{"formula": "amorphous In-Ga-O with In:Ga = 1:1", "case": "O atom (neighbours Ga at 1.83 Å (which has 5 O), In at 2.09 Å (6 O), In at 2.24 Å (6 O)), defect-free, quenched sample 4, 1 eV broadening, energy scale calibrated to ZnO's measured peak", "xc": "LAK with a full core hole on r2SCAN geometries", "remark": "not checked against measurements; a learned potential made the glass", "peak cross-section of the O K-edge absorption (1st of 3 peaks) [Mb]": 0.92, "peak cross-section of the O K-edge absorption (2nd of 3 peaks) [Mb]": 0.85, "peak cross-section of the O K-edge absorption (3rd of 3 peaks) [Mb]": 0.37}